Simulation summary

When the orthorhombic Mn6Co5Pt(001) surface in No. 71 (t_film = 18.2 Å) is calculated with HSE06 (remark: doubtful: it includes the strain energy of another functional's geometry), the surface energy is 1.40 J/m².